Simulation summary

According to r2SCAN+rVV10 shifted to the HSE06 gap, Cs2PtCl4F2 (space group I4/mmm) has a RI (long-wavelength limit) of 1.80, an ion-clamped dielectric constant of 3.25, a refractive index at a wavelength of 589 nm of 1.85, an optical anisotropy Δn in the long-wavelength limit of 0.166, a birefringence at a wavelength of 589 nm of 0.201 and an Abbe coefficient of 23.
At the r2SCAN shifted to the HSE06 gap level, BiCuS2 (space group Pm) shows a RI (long-wavelength limit) of 3.34, an ion-clamped dielectric constant of 11.1, a refractive index at a wavelength of 589 nm of 4.30, an optical anisotropy Δn in the long-wavelength limit of 0.440, a birefringence at a wavelength of 589 nm of 0.586 and a direct absorption onset at α = 1 μm⁻¹ of 1.46 eV.
According to r2SCAN+rVV10 shifted to the HSE06 gap, TeSO5 (space group P-1) has a RI (long-wavelength limit) of 1.89, an ion-clamped dielectric constant of 3.56, a refractive index at a wavelength of 589 nm of 1.93, an optical anisotropy Δn in the long-wavelength limit of 0.116, a birefringence at a wavelength of 589 nm of 0.125 and an Abbe coefficient of 33.
At the r2SCAN shifted to the HSE06 gap level, Ruddlesden–Popper SrPr2Al2O7 shows a RI (long-wavelength limit) of 1.95, an ion-clamped dielectric constant of 3.80, a refractive index at a wavelength of 589 nm of 1.98, an optical anisotropy Δn in the long-wavelength limit of 0.031, a birefringence at a wavelength of 589 nm of 0.032 and an Abbe coefficient of 49.
According to r2SCAN+rVV10 shifted to the HSE06 gap, Ca6Te5Se (space group C2/m) has a RI (long-wavelength limit) of 2.41, an ion-clamped dielectric constant of 5.79, a refractive index at a wavelength of 589 nm of 2.57, an optical anisotropy Δn in the long-wavelength limit of 0.001, a birefringence at a wavelength of 589 nm of 0.001 and a direct absorption onset at α = 1 μm⁻¹ of 3.33 eV.
At the r2SCAN shifted to the HSE06 gap + SOC level, Rb2NaBiBr6 (space group P2_1/c) shows a RI (long-wavelength limit) of 1.95, an ion-clamped dielectric constant of 3.82, a refractive index at a wavelength of 589 nm of 2.07, an optical anisotropy Δn in the long-wavelength limit of 0.009, a birefringence at a wavelength of 589 nm of 0.007 and an Abbe coefficient of 9.4.
At the r2SCAN shifted to the HSE06 gap level, SrCa2Sc6O12 (space group P-3) shows a RI (long-wavelength limit) of 1.98, an ion-clamped dielectric constant of 3.91, a refractive index at a wavelength of 589 nm of 2.02, an optical anisotropy Δn in the long-wavelength limit of 0.032, a birefringence at a wavelength of 589 nm of 0.034 and an Abbe coefficient of 39.
According to r2SCAN+U shifted to the HSE06 gap, RbUBr5 (space group C2/c) has a RI (long-wavelength limit) of 1.75, an ion-clamped dielectric constant of 3.08, a refractive index at a wavelength of 589 nm of 1.80, an optical anisotropy Δn in the long-wavelength limit of 0.070, a birefringence at a wavelength of 589 nm of 0.082 and an Abbe coefficient of 23.
According to r2SCAN shifted to the HSE06 gap, Cu3AuS2 (space group R-3m) has a RI (long-wavelength limit) of 2.53, an ion-clamped dielectric constant of 6.38, a refractive index at a wavelength of 589 nm of 2.75, an optical anisotropy Δn in the long-wavelength limit of 0.113, a birefringence at a wavelength of 589 nm of 0.131 and a direct absorption onset at α = 1 μm⁻¹ of 2.67 eV.
According to r2SCAN+rVV10 shifted to the HSE06 gap, PdIBr (space group P2_1/c) has a RI (long-wavelength limit) of 3.22, an ion-clamped dielectric constant of 10.4, a refractive index at a wavelength of 589 nm of 3.85, an optical anisotropy Δn in the long-wavelength limit of 0.553, a birefringence at a wavelength of 589 nm of 0.775 and a direct absorption onset at α = 1 μm⁻¹ of 1.63 eV.
At the r2SCAN+rVV10 shifted to the HSE06 gap level, NdSmBr5 (space group P2_1/m) shows a RI (long-wavelength limit) of 2.35, an ion-clamped dielectric constant of 5.51, a refractive index at a wavelength of 589 nm of 2.13, an optical anisotropy Δn in the long-wavelength limit of 0.332, a birefringence at a wavelength of 589 nm of 0.408 and a direct absorption onset at α = 1 μm⁻¹ of 1.08 eV.
At the r2SCAN+rVV10 shifted to the HSE06 gap level, C7H5BrO2 (space group C2/c) shows a RI (long-wavelength limit) of 1.84, an ion-clamped dielectric constant of 3.37, a refractive index at a wavelength of 589 nm of 1.89, an optical anisotropy Δn in the long-wavelength limit of 0.360, a birefringence at a wavelength of 589 nm of 0.403 and an Abbe coefficient of 20.
At the r2SCAN shifted to the HSE06 gap level, In6IrO12 (space group R-3) shows a RI (long-wavelength limit) of 2.40, an ion-clamped dielectric constant of 5.76, a refractive index at a wavelength of 589 nm of 2.97, an optical anisotropy Δn in the long-wavelength limit of 0.139, a birefringence at a wavelength of 589 nm of 0.475 and a direct absorption onset at α = 1 μm⁻¹ of 1.95 eV.
According to r2SCAN shifted to the HSE06 gap + SOC, CsTl2AcBr6 (space group R3) has a RI (long-wavelength limit) of 1.86, an ion-clamped dielectric constant of 3.46, a refractive index at a wavelength of 589 nm of 1.92, an optical anisotropy Δn in the long-wavelength limit of 0.026, a birefringence at a wavelength of 589 nm of 0.030 and an Abbe coefficient of 19.
According to r2SCAN shifted to the HSE06 gap, LaNb3O9 (space group C2/m) has a RI (long-wavelength limit) of 2.21, an ion-clamped dielectric constant of 4.89, a refractive index at a wavelength of 589 nm of 2.30, an optical anisotropy Δn in the long-wavelength limit of 0.053, a birefringence at a wavelength of 589 nm of 0.059 and an Abbe coefficient of 20.
At the r2SCAN shifted to the HSE06 gap level, NaSc(CN2)2 (space group Pbcn) shows a RI (long-wavelength limit) of 1.98, an ion-clamped dielectric constant of 3.92, a refractive index at a wavelength of 589 nm of 2.05, an optical anisotropy Δn in the long-wavelength limit of 0.667, a birefringence at a wavelength of 589 nm of 0.735 and an Abbe coefficient of 20.
At the r2SCAN shifted to the HSE06 gap level, Li4VTe3O12 (space group P2) shows a RI (long-wavelength limit) of 2.03, an ion-clamped dielectric constant of 4.13, a refractive index at a wavelength of 589 nm of 2.11, an optical anisotropy Δn in the long-wavelength limit of 0.131, a birefringence at a wavelength of 589 nm of 0.151 and a direct absorption onset at α = 1 μm⁻¹ of 2.61 eV.
According to r2SCAN shifted to the HSE06 gap, thortveitite-type Ca2As2O7 (space group C2/m) has a RI (long-wavelength limit) of 1.68, an ion-clamped dielectric constant of 2.83, a refractive index at a wavelength of 589 nm of 1.70, an optical anisotropy Δn in the long-wavelength limit of 0.017, a birefringence at a wavelength of 589 nm of 0.016 and an Abbe coefficient of 54.
According to r2SCAN+U shifted to the HSE06 gap, Ca2MgFeSi4O12 (space group C2) has a RI (long-wavelength limit) of 1.71, an ion-clamped dielectric constant of 2.93, a refractive index at a wavelength of 589 nm of 1.73, an optical anisotropy Δn in the long-wavelength limit of 0.030, a birefringence at a wavelength of 589 nm of 0.031 and an Abbe coefficient of 60.
At the r2SCAN+rVV10 shifted to the HSE06 gap level, CsNaLiBr3 (space group Cmcm) shows a RI (long-wavelength limit) of 1.69, an ion-clamped dielectric constant of 2.85, a refractive index at a wavelength of 589 nm of 1.71, an optical anisotropy Δn in the long-wavelength limit of 0.002, a birefringence at a wavelength of 589 nm of 0.003 and an Abbe coefficient of 39.
According to r2SCAN shifted to the HSE06 gap, TaO2F (tantalum dioxide fluoride) (space group Imma) has a RI (long-wavelength limit) of 1.89, an ion-clamped dielectric constant of 3.59, a refractive index at a wavelength of 589 nm of 1.95, an optical anisotropy Δn in the long-wavelength limit of 0.267, a birefringence at a wavelength of 589 nm of 0.301 and an Abbe coefficient of 23.
At the r2SCAN+rVV10 shifted to the HSE06 gap level, KGdSeS (space group R3m) shows a RI (long-wavelength limit) of 2.25, an ion-clamped dielectric constant of 5.05, a refractive index at a wavelength of 589 nm of 2.38, an optical anisotropy Δn in the long-wavelength limit of 0.124, a birefringence at a wavelength of 589 nm of 0.170 and an Abbe coefficient of 12.
According to r2SCAN+rVV10 shifted to the HSE06 gap, CsGeAt3 (space group R3m) has a RI (long-wavelength limit) of 2.93, an ion-clamped dielectric constant of 8.57, a refractive index at a wavelength of 589 nm of 3.37, an optical anisotropy Δn in the long-wavelength limit of 0.030, a birefringence at a wavelength of 589 nm of 0.626 and a direct absorption onset at α = 1 μm⁻¹ of 0.86 eV.
At the r2SCAN shifted to the HSE06 gap level, Ac2HgO4 (space group C2/m) shows a RI (long-wavelength limit) of 1.99, an ion-clamped dielectric constant of 3.98, a refractive index at a wavelength of 589 nm of 2.04, an optical anisotropy Δn in the long-wavelength limit of 0.135, a birefringence at a wavelength of 589 nm of 0.145 and an Abbe coefficient of 29.